With r2SCAN+rVV10, we obtain for cubic Rb$_3$BiSe$_3$ (P2$_1$3, no. 198) a shear modulus of 8 GPa and a Young's modulus of 20 GPa.

With r2SCAN+U, we obtain for tetragonal ZnNi$_2$O$_4$ (I4$_1$/a, no. 88) an enthalpy of formation of -1.2 eV atom⁻¹.

With HSE06, we obtain for tetragonal LiMg$_6$CrO$_8$ (P4/mmm, no. 123) an enthalpy of formation of -2.6 eV atom⁻¹.

With DD-r2SCANH, we obtain for S2O5F2 (P-421c) a minimum direct energy gap less the fundamental gap with the dielectric-dependent hybrid DD-r²SCANH of 0.00 eV.

Calculations on the (100) surface of orthorhombic CuSbS$_3$ (Pnma, no. 62) with r2SCAN+rVV10 yield a work function Φ of 3.4 eV.

With r2SCAN+U, we obtain for GdFeO3-type SmTiO$_3$ an enthalpy of formation of -3.6 eV atom⁻¹.

With r2SCAN, we obtain for the (001) surface of monoclinic Na$_8$Tl$_7$Ni$_8$GeF$_{48}$ (C2, no. 5) a γ$_{surf}$ of 0.3 J m⁻².

Calculations on tetragonal Mg$_{28}$CdZn$_2$SnO$_{32}$ (I4/mmm, no. 139) with r2SCANh yield a theoretical band gap including spin-orbit coupling of 2.42 eV, a calculated density of 4.16 g cm⁻³ and a decomposition energy ΔE$_d$ (compound minus competing phases) of 95 meV/atom.

Calculations on spinel magnesium chromite with r2SCAN+U+rVV10 yield a maximum local magnetic moment of 2.44 μB, a saturation magnetization of 0.00 T and a min(E$_{non}$-FM) − E$_{FM}$ of -28 meV per magnetic atom. In the lab, it shows an ordered moment of 2.63 μB (for Cr, 4.2 K).

With the study of doping limits (r2SCAN+rVV10, against HSE06's band edges), we obtain for GaNaTe2 (#140) an n-type doping limit (E$_{CBM}$ − E$_F$) of -0.18 eV, a p-type doping limit relative to the valence band maximum of -0.24 eV and a lower of the n-type and p-type doping limits of -0.24 eV.

With HSE06, we obtain for orthorhombic Zn$_2$GaO$_2$N (Cmc2$_1$, no. 36) a volume of 12 A^3/atom.

With an optimally tuned hybrid (PBE-based), we obtain for tetragonal AgZn$_2$GaS$_4$ (I$\bar{4}$2m, no. 121) an optimally tuned α$_{SR}$ of 29.1 % and a WF spread Ω for the orbital used to tune the hybrid of 2.08 Å².

With r2SCAN, we obtain for the (10$\bar{1}$1) surface of π-phase Mg$_3$FeAl$_9$Si$_5$ (spin-restricted) a γ$_{surf}$ of 1.1 J m⁻².

Calculations on the (10$\bar{1}$7) surface of rhombohedral NaInSe$_2$ (R$\bar{3}$m, no. 166) with r2SCAN+rVV10 yield a γ$_{surf}$ of 0.5 J m⁻².

Calculations on orthorhombic Ti$_3$VC$_2$ (Imma, no. 74) with r2SCAN yield a calculated density of 4.81 g cm⁻³, a decomposition energy ΔE$_d$ (compound minus competing phases) of 66 meV/atom, a cohesive energy per atom of 6.35 eV atom⁻¹ and a density of states at the Fermi level of 0.49 per eV per atom.

With r2SCANh, we obtain for monoclinic Ag$_{24}$NbP$_7$Se$_{32}$ (Cm, no. 8) a theoretical VBM–CBM gap of 1.5 eV.